Simulation summary

1. RhAl (CsCl prototype), Σ3 (112)[1-10] symmetric tilt grain boundary, Al on Rh site, areal concentration: one antisite defect in every 0.87 nm²: DFT (r2SCAN) (remark: not checked against measurements) segregation energy from a substitutional site in bulk RhAl (negative if bound) (most stable site) -1.30 eV